Formula, Space group, System, Functional, Result, measured
SnZrSe4, P-3m1, -, HSE06@PBE, theoretical minimum vertical band gap 1.661 eV, -
rutile MgF2, P42/mnm, +1.6% biaxial strain in the (001) plane, HSE06@PBE, theoretical energy gap 9.0 eV, unstrained MgF2 (P42/mnm): band gap 12.0 eV
CdGa2SnO6, "P-6m2, No. 187", -, WC, N(E) within ~0.2 eV of E_F 0.102 states/eV per atom, -
KSnAs, "P63mc, No. 186", -, LDA+SOC, theoretical minimum vertical band gap 0.323 eV, -
Mo4SSe7, P3m1, +0.8% biaxial strain in the (0001) plane, SevenNet-l3i5+D3(BJ) (machine-learned potential), strain energy 1.595 meV per atom; mean in-plane normal stress in the tension-positive convention 1.603 GPa, -
CuAlF4, Cmmm, at 0.5 GPa, PBE+D3(BJ), theoretical minimum vertical band gap 0.598 eV, -
MgZnSe2, R3m, -, GGA-PBEsol, a-axis lattice constant 4.084 Å; c 20.14 Å; mass per unit volume 4.242 g cm⁻³; average nearest-neighbor distance 2.473 Å; minimum distance from Mg to its nearest neighbors 2.530 Å; d_max from Mg to its first coordination shell 2.577 Å, -
Y3AlP4, "Pm-3m, No. 221", -, GGA-PBEsol, volume 21 Å³/atom, -
Ge5Si3, P3m1, at 2 GPa, GGA-PBE, volume 22 Å³/atom, -
Ti2WMoC4, "C2/m, No. 12", +2% biaxial strain parallel to (001), PET-MAD-S 1.6 (machine-learned potential), volume 10 Å³/atom, -
La6AlSb, "P4/mmm, No. 123", -, PET-OMat-S (machine-learned potential), formation energy per atom -0.4 eV/atom, -
Al5As4Sb, "R3m, No. 160", -, r²SCAN+rVV10, theoretical minimum vertical band gap 1.100 eV, -
Cs2O, R-3m, +1.5% uniaxial strain along [1-100], GGA-PBE, wavenumber of the lowest-lying optical phonon at the Brillouin zone centre (negative if imaginary) 46.71 cm⁻¹, -
WCo2, Fd-3m, -, GGA-PBEsol, formation energy per atom 0.0 eV/atom, -
AlB4N4P, R3m, +0.75% biaxial strain in the (0001) plane, GGA-PBE, a-axis lattice constant 2.842 Å; c 34.83 Å; mass per unit volume 3.215 g cm⁻³; average nearest-neighbor distance 1.635 Å; minimum distance from P to its nearest neighbors 1.832 Å; d_max from P to its first coordination shell 1.967 Å, -
BiSbO4, "Cmmm, No. 65", -1.6% biaxial strain parallel to (001), GGA-PBEsol, "wavenumber of the lowest-lying optical phonon at the Brillouin zone centre (negative if imaginary) 18.39 cm⁻¹; orientationally averaged electronic relative permittivity ε_r,∞ 6.424; n_∞ (orientational average) 2.534", -